When HfTiAg [P4/nmm] is calculated with r2SCAN+SOC, the ΔH_f is -0.07 eV atom⁻¹.